First-principles data

SrTiO3 glass, reaction Ti-O + H2 → Ti-H + H-O of one molecule with one Ti-O bond, at one 1.79 Å bond picked for a low transition state, with the attacked Ti bonded to 5 O, and the leaving O to 1 Ti and 3 Sr at angles of 108°, 119° and 131° to the bond, before the molecule comes by r²SCAN+rVV10 (remark: a learned potential made the glass) → Bader charge of the attacked Ti 2.20 e, Bader charge of the leaving O -1.27 e